rev-vdW-DF2 predicts that Br in place of one Rh atom 3.3 Å below the Si-terminated MnP-type RhSi(011) surface (axes b < a < c) (remark: this method missed its lab check on pure metals; a whole plane shifted sideways, so it may depend on the slab's size; metastable, as a structure with a displaced host atom lies lower) has a substitution energy ΔE_sub (Br source: HBr gas minus 0.5 H2, Rh sink: solid Rh) of 4.59 eV.
BEEF-vdW on rescaled rev-vdW-DF2 geometries predicts that the Ga_Ir defect 3.5 Å beneath the Si-terminated (011) surface of IrSi (lattice parameters b < a < c) (remark: the same calculation in rev-vdW-DF2 missed its lab check on pure metals; a whole plane shifted sideways, so it may depend on the slab's size) has an energy change on replacing one iridium atom with gallium drawn from gaseous GaH3 less 3/2 H2, the removed atom going to solid iridium of -0.11 eV.
r2SCAN+rVV10 on rescaled rev-vdW-DF2 geometries gives Pt in place of one Si atom 2.5 Å below the Si-terminated tetragonal MoSi2(112) surface (remark: the same calculation in rev-vdW-DF2 missed its lab check on pure metals) a substitution energy E_sub (Pt on the Si site, elemental solid reference states) of 1.77 eV and a solute segregation energy (zero at the corresponding site 4.4 Å deep, negative where this site is more stable) of -0.60 eV.
rev-vdW-DF2 predicts that a single S_Ir defect on a site 4.6 Å under the stepped (211) surface of Ir (remark: this method missed its lab check on pure metals) has a substitution energy ΔE_sub (S reservoir: H2S gas minus H2, Ir reservoir: solid Ir) of 2.40 eV.